Calculated properties

* monoclinic HfO2 (P21/c), Sr on Hf's site next to interstitial H, charge 0, spin 1/2, about C1 symmetry, nucleus: O with 2 Hf at 2.03 to 2.10 Å, 1 O at 2.08 Å and 1 Sr at 2.36 Å, with the most spin: r²SCAN on HSE06 geometries (remark: this charge is never the stable one) quadrupole coupling eQVzz/h of ¹⁷O -8.33 MHz, net spin on the atom (in its Voronoi cell) 0.529 electrons